DFT results

formula & case & method & remark & 0 K thermochemical threshold energy [eV] \\
\hline
gas-phase ion-pair formation e⁻ + Rh(Me-amd)(C2H4)2 → Rh(Me-amd)(C2H4)⁻ + C2H4⁺ + e⁻ & Me-amd: N,N'-dimethylacetamidinato & r²SCAN-D4//ωB97X-D3(BJ) & not checked against measurements & 11.22 \\
gas-phase ion-pair formation e⁻ + BH2(NEt2) → BH2⁻ + NEt2⁺ (rearranged) + e⁻ & - & ωB97M-V//ωB97X-D3(BJ) & not checked against measurements; a ground state's spin is unsure & 10.45 \\